According to GGA-PBEsol, orthorhombic FeAu2In in Pmmm (uniaxial ε_[100] = +3%, ε_⊥ = 0) has a mean nearest-neighbour distance of 2.881 Å, a minimum first-shell coordination distance d_min of Au of 2.881 Å and a longest Au bond length in the first coordination shell of 2.904 Å. At the r²SCAN level, SbAsTe3 in P21/m (on the lattice of BiAsTe3) shows a mean nearest-neighbour distance of 2.840 Å and a mean bond length between the Sb site and its 6 nearest neighbours of 3.125 Å. According to HSE06+D3, hexagonal Te2Se in P6_3mc (uniaxial ε_[0001] = +3%, ε_⊥ = 0) has a mean nearest-neighbour distance of 2.871 Å, a minimum first-shell coordination distance d_min of Se of 2.817 Å and a longest Se bond length in the first coordination shell of 2.817 Å. At the r²SCAN level, orthorhombic CsHg2GaTe4 in I222 (keeping the CsHg2InTe4 lattice) shows a mean nearest-neighbour distance of 2.834 Å and a mean bond length between the Ga site and its 4 nearest neighbours of 2.656 Å. According to r²SCAN, tetragonal Y6In3O2 in I4/mmm (under biaxial strain of +2.4% in the (001) plane, other dimensions fixed) has a mean nearest-neighbour distance of 2.602 Å, a minimum first-shell coordination distance d_min of In of 3.175 Å and a longest In bond length in the first coordination shell of 3.851 Å. At the HSE level, trigonal TlNO2 (thallium nitrite) in P3_121 (under biaxial strain of +2.4% in the (0001) plane, other dimensions fixed) shows a mean nearest-neighbour distance of 1.667 Å, a minimum first-shell coordination distance d_min of Tl of 2.913 Å and a longest Tl bond length in the first coordination shell of 3.394 Å. According to r²SCAN, rhombohedral Ca3Sn2GeF18 in R32 (keeping the Sr3Sn2GeF18 lattice) has a mean nearest-neighbour distance of 1.978 Å and a mean bond length between the Ca site and its 6 nearest neighbours of 2.330 Å. At the HSE06+D3 level, trigonal HgInTeI in P3m1 (under biaxial strain of +1.6% in the (0001) plane, other dimensions fixed) shows a mean nearest-neighbour distance of 2.808 Å, a minimum first-shell coordination distance d_min of In of 2.675 Å and a longest In bond length in the first coordination shell of 2.857 Å.